DFT results

Calculations on the (1 1 1) facet of fluorite-type nickel disilicide with RPBE yield an adsorption energy of H by RPBE of -0.16 eV.